DFT results

| Formula | Space group | Theory | Result |
|---|---|---|---|
| triclinic Br8Hg2PdTl | P-1, triclinic | r2SCAN+rVV10 | electron band mass 3.00 m_0 |
| triclinic NaPuS4Si | P-1, triclinic | r2SCAN shifted to the HSE06 gap | refractive index in the long-wavelength limit 2.11; electronic part of the relative permittivity (εel) 4.45; n(589 nm) 2.18; long-wavelength birefringence 0.113; birefringence at 589 nm 0.139; reciprocal dispersive power 17 |
| Mg3RhPt2 | P-3m1 | r²SCAN | cell volume per atom 15.1 A^3/atom |
| NaLiTl2Cl8 | I-4 | r2SCAN+rVV10 shifted to the HSE06 gap | refractive index in the long-wavelength limit 1.91; electronic part of the relative permittivity (εel) 3.66; n(589 nm) 1.99; long-wavelength birefringence 0.086; birefringence at 589 nm 0.096; reciprocal dispersive power 14 |
| tetragonal BeI4Li2 | I-42m, tetragonal | r2SCAN+rVV10 | electron band mass 0.53 m_0 |
| Th2(BO4)(PO4) | P21/c | r²SCAN | C11 194 GPa; C12 113 GPa; C13 108 GPa; C22 273 GPa; C23 139 GPa; C33 213 GPa |
| rhombohedral In4PdRh3 | R-3m, rhombohedral | r²SCAN | interband part of Im ε(ω) at a photon energy of 0.5 eV 56; interband part of Im ε(ω) at a photon energy of 0.75 eV 28; interband part of Im ε(ω) at a photon energy of 1 eV 18; interband part of Im ε(ω) at a photon energy of 1.25 eV 14; interband part of Im ε(ω) at a photon energy of 1.5 eV 14; interband part of Im ε(ω) at a photon energy of 2 eV 12 |
| ZrNi9Sb2 | P4/mmm | r²SCAN | bare plasma frequency ωpl 2.69 eV; RMS Fermi velocity 2.40 ×10⁵ m/s; ρλ 17.7 ×10⁻¹⁶ Ω m²; minimum plasma frequency 1.19 eV; Drude plasma energy (maximum over directions) 3.19 eV; product of bulk resistivity and mean free path (ρ0λ) along the optimal axis 12.8 ×10⁻¹⁶ Ω m² |